First-principles data

When substitutional K on the Ra site in radium arsenide RaAs3 in C2/m, monoclinic (sublattice concentration 1/8) is calculated with HSE06 hybrid DFT (remark: doubtful: it includes the strain energy of another functional's geometry), the substitution energy is 1.53 eV.